Calculated properties

We ran DFT-r2SCAN on C on As's site next to interstitial H in CuAu-I ordered InGaAs2 (space group P-4m2) (In and Ga in alternate (001) planes (the real alloy is mostly random), charge 0, atom: Ga with 1 C at 2.00 Å and 3 As at 2.48 to 2.54 Å, 2.0 Å from the defect) and found that its ground-state Bader charge of Ga is 0.84 e and its change in Ga Bader charge relative to the perfect crystal is 0.16 e.
We ran r²SCAN on r²SCAN+rVV10 geometries on a Ga atom (bonded to 3 C, and to N of the surface) of intact adsorbed GaMe3 on amorphous Si3N4 (NH2: 4.3 nm⁻², NH: 4.3 nm⁻²) (adsorbed at a surface density of 0.86 × 10¹⁴ per cm²) (remark: one small patch, and a learned potential made the glass; the surface is metastable, as it has a lower form) and found that its ground-state Bader charge of Ga is 1.33 e, its q_Bader(Ga) with the core hole (hole charge included) is 1.59 e and its Bader electron gain ΔN of the adsorbate in response to core ionization (overestimates the transferred charge) is 0.17.
When Hf on Ga's site in beta-Ga2O3 (space group C2/m) (charge +1, on the Ga site with 6 O at 1.94 to 2.07 Å) is calculated with DFT-r2SCAN, the mean QTAIM charge q(Ga) of 2 atoms 3.4 Å from the centre of the defect is 1.91 e.
When a N vacancy next to a Sn dopant on a Ga site in GaN (charge state +2) is calculated with DFT-r2SCAN (remark: the vacancy's electrons may be shared out unevenly), the mean QTAIM charge q(Ga) of 2 atoms 2.5 Å from the centre of the defect is 1.42 e, the mean QTAIM charge q(N) of 3 atoms 2.6 Å from the centre of the defect is -1.59 e, the Bader charge of one Ga atom 2.6 Å from the defect center is 1.46 e, the Bader charge of one N atom 3.1 Å from the defect center is -1.60 e, the Bader charge of one Ga atom 3.1 Å from the defect center is 1.62 e and the mean QTAIM charge q(N) of 3 atoms 3.3 Å from the centre of the defect is -1.59 e.